Computed values

rock-salt niobium monocarbide (+2% equibiaxial strain in (110)) was studied in HSE06, where its density of states within about 0.2 eV of the Fermi level equals 0.304 states/eV per atom, its mean Fermi velocity equals 9.704 10⁵ m/s and its mean in-plane stress, positive in tension equals 12.42 GPa.